DFT results

At the r2SCAN-D4//PBE0-D3(BJ) level, the gas-phase reaction [InCl2(OtBu)]2 → 2 InCl2(OtBu) (remark: not checked against measurements) shows a heat of dissociation at 298 K of 251.9 kJ/mol.

At the r2SCAN-D4//PBE0-D3(BJ) level, the gas-phase reaction [Al(SMe)3]2 → 2 Al(SMe)3 (remark: not checked against measurements) shows a heat of dissociation at 298 K of 170.3 kJ/mol.